First-principles data

Q: What does HSE06 give for the carbon-carbon pair (C_{i}–C_{Si}) in 4H-SiC (4H polytype, charge -1, spin 1/2, on the quasi-cubic site of Si, about Cs symmetry, nucleus: C with 3 C at 1.43 to 1.54 Å, part of the defect and with the most spin)?
A: The ¹³C Fermi contact term a is 87.5 MHz, the anisotropic ¹³C HFC A_aniso (A∥ = A_iso + 2A_aniso) is 60.1 MHz, the net spin within the atom's Voronoi cell is 0.571 electrons, the s-orbital spin population in the atom's PAW sphere is 0.023 electrons and the net p-electron spin within the atom's projector augmented-wave sphere is 0.326 electrons.